{"formula": "•Si≡O3 defect near the interface of SiO₂ on Si-strained Si₀.₅Ge₀.₅(001)", "case": "3.6 Å into the amorphous SiO2 from interface 2, total charge 0, reaction: Si-H + H2O → Si-OH + H2", "xc": "RPBE + transition-state theory with a kT/h prefactor", "remark": "one path at one site in one model; an end point may not be fully relaxed; not checked against measurements", "log10 of the zero-point-energy-corrected forward reaction frequency in Hz (s⁻¹) at 125 °C": -2.9, "log10 of the zero-point-energy-corrected forward reaction frequency in Hz (s⁻¹) at 400 °C": 3.8}
{"formula": "regular O atom near the interface of SiO2 on 4H-SiC(1-100)", "case": "1.3 Å into the amorphous SiO2 from interface 2, total charge +1, reaction: H in a bond of the channel → H on the interface's O", "xc": "r²SCAN + transition-state theory with a kT/h prefactor", "remark": "one path at one site in one model; the bonds that change differ from those named; not checked against measurements", "log10 of the zero-point-energy-corrected forward reaction frequency in Hz (s⁻¹) at 125 °C": 2.6, "log10 of the zero-point-energy-corrected forward reaction frequency in Hz (s⁻¹) at 400 °C": 7.0, "log10(k_reverse [s⁻¹]) at 125 °C, incl. ZPE": -6.4, "log10(k_reverse [s⁻¹]) at 400 °C, incl. ZPE": 1.7}
{"formula": "•Si≡O3 defect near the interface of SiO₂ on Si-strained Si₀.₇₅Ge₀.₂₅(110)", "case": "4.3 Å into the amorphous SiO2 from interface 2, total charge 0, reaction: Si-H + H2O → Si-OH + H2", "xc": "r²SCAN + transition-state theory with a kT/h prefactor", "remark": "one path at one site in one model; may include a change elsewhere in the stack; not checked against measurements", "log10 of the zero-point-energy-corrected forward reaction frequency in Hz (s⁻¹) at 125 °C": 3.9, "log10 of the zero-point-energy-corrected forward reaction frequency in Hz (s⁻¹) at 400 °C": 7.8, "log10(k_reverse [s⁻¹]) at 125 °C, incl. ZPE": -14.3, "log10(k_reverse [s⁻¹]) at 400 °C, incl. ZPE": -3.0}